Calculated properties

formula & symmetry & system & theory & remark & result \\
\hline
baddeleyite-type HfO$_2$ & - & oxygen-site nitrogen next to a fluorine interstitial & r²SCAN & N_O–F_i(0) can rearrange into a lower defect; N_O–F_i can rearrange into a lower defect & charge-state transition level (0/2−) referenced to the VBM 1.67 eV \\
Cs$_2$PdBi$_2$ & Cmcm, orthorhombic & (0 1 0) slab, terminated by Cs over Cs and 2 Bi, from the bulk band edges & r2SCAN+rVV10 & - & ionization energy 2.55 eV \\
AgZn2InTe4 & I-42m & Li on Zn's site & r2SCAN+rVV10 with HSE06 band edges & - & acceptor ionization energy (0/−) 0.05 eV; charge-state transition level (0/−) under the CBM 1.48 eV \\
Sr$_4$AlTaO$_8$ & Cmmm, orthorhombic & neutral strontium vacancy defect, Wyckoff 4j, x = 0, y = 0.14, z = 0.5, strontium-rich growth & r²SCAN & - & formation energy before geometry optimization 9.66 eV \\
Cu$_3$PSe$_3$S & Cm, monoclinic & (0 1 0) slab, terminated by half a plane of CuSe over CuSe, from the bulk band edges & r²SCAN & - & conduction band minimum below the vacuum level 4.76 eV \\
CuAl3As2Se2 & P-4m2 & Cu on Al's site, site 1d at 0 0 0.5, in the growth that favours it most & r2SCAN with HSE06 band edges & further charges may be stable & formation energy with the Fermi level at midgap 0.65 eV \\
SrThBr$_6$ & Pmma, orthorhombic & - & r2SCAN+rVV10 & - & electron affinity of the monolayer 4.08 eV; monolayer thickness between outermost atomic centers 9.62 Å; center-to-center distance between adjacent layers in the bulk 11.78 Å; shortest interatomic distance between layers 3.69 Å \\
Sb$_2$S$_{2.688}$Se$_{0.312}$ & Pnma, orthorhombic & random alloy & HSE & - & calculated electronic band gap E$_g$ with SOC included 1.73 eV; calculated minimum direct band gap 1.91 eV; calculated band gap bowing parameter 0.25 eV \\